| compound | symmetry | case | theory | remark | result |
|---|---|---|---|---|---|
| hexagonal CuF₃ | No. 182 | biaxially strained by -3% in the (101̄0) plane | BLYP+D3(BJ) | - | total energy per atom referenced to zero strain 7.922 meV atom⁻¹; average in-plane normal stress (+ tensile, − compressive) -3.709 GPa |
| tetragonal ZnHfN₂ | No. 122 | biaxially strained by +1.6% in the (001) plane | PET-MAD-S 1.6 (machine-learned potential) | - | total energy per atom referenced to zero strain 3.153 meV atom⁻¹; average in-plane normal stress (+ tensile, − compressive) 2.315 GPa |
| tetragonal Al₂AsSb | No. 122 | biaxially strained by +1.2% in the (001) plane | r2SCAN | - | total energy per atom referenced to zero strain 2.326 meV atom⁻¹; average in-plane normal stress (+ tensile, − compressive) 1.179 GPa |
| TiGeSi2O8 | Immm | -0.8% biaxial strain in the (001) plane | optB88-vdW | - | total energy per atom referenced to zero strain 2.705 meV atom⁻¹; average in-plane normal stress (+ tensile, − compressive) -6.042 GPa |
| rhombohedral MgCd₃SeTe₃ | No. 160 | [112̄0], [0001] shear strain component = +3.6% | PET-OMat-S (machine-learned potential) | - | total energy per atom referenced to zero strain 1.635 meV atom⁻¹; shear stress 0.430 GPa |
| 2H-SnS2 | P-3m1 | -3% biaxial strain in the (0001) plane | PET-MAD-S 1.6+D3(BJ) (machine-learned potential) | - | total energy per atom referenced to zero strain 22.69 meV atom⁻¹; average in-plane normal stress (+ tensile, − compressive) -5.455 GPa |
| Cd2SnO4 | Pbam | +3.6% shear strain between [001] and [010] | PBEsol+D3 | - | total energy per atom referenced to zero strain 2.885 meV atom⁻¹; shear stress 2.047 GPa |
| BaCa4Cd | P4/mmm | +3% biaxial strain in the (001) plane | r2SCAN | doubtful | total energy per atom referenced to zero strain 5.426 meV atom⁻¹ |
| trigonal SnS | No. 156 | biaxially strained by +1.5% in the (0001) plane | LDA | - | total energy per atom referenced to zero strain 2.410 meV atom⁻¹; average in-plane normal stress (+ tensile, − compressive) 0.625 GPa |
| monoclinic InGaAl₄N₃P₃ | No. 8 | uniaxial strain ε = -1.5% along [100] | r2SCAN | - | total energy per atom referenced to zero strain 1.913 meV atom⁻¹; axial stress under uniaxial loading (tensile positive) -2.576 GPa |
| half-Heusler YPdSb | No. 216 | -3.6% biaxial (001) strain at constant perpendicular cell length | optB86b-vdW | - | total energy per atom referenced to zero strain 46.24 meV atom⁻¹; average in-plane normal stress (+ tensile, − compressive) -9.556 GPa |
| rocksalt KF | - | biaxially strained by -1.6% in the (111) plane | PET-OMAD-S (machine-learned potential) | - | total energy per atom referenced to zero strain 1.622 meV atom⁻¹; average in-plane normal stress (+ tensile, − compressive) -0.881 GPa |
| tetragonal BeZnTe₂ | No. 115 | uniaxial strain ε = +1.6% along [110] | PET-OMat-S (machine-learned potential) | - | total energy per atom referenced to zero strain 1.176 meV atom⁻¹; axial stress under uniaxial loading (tensile positive) 0.891 GPa |
| trigonal SrNiTeO₆ | No. 149 | biaxially strained by +1.2% in the (0001) plane | r2SCAN+rVV10 | - | total energy per atom referenced to zero strain 3.282 meV atom⁻¹; average in-plane normal stress (+ tensile, − compressive) 3.328 GPa |
| zinc-blende BP | F-43m | -1% uniaxial strain along [110] | WC | - | total energy per atom referenced to zero strain 1.576 meV atom⁻¹; axial stress under uniaxial loading (tensile positive) -3.939 GPa |
| rhombohedral Bi₃InS₆ | No. 160 | +4.5% biaxial (0001) strain at constant perpendicular cell length | rVV10 | - | total energy per atom referenced to zero strain 36.49 meV atom⁻¹; average in-plane normal stress (+ tensile, − compressive) 4.553 GPa |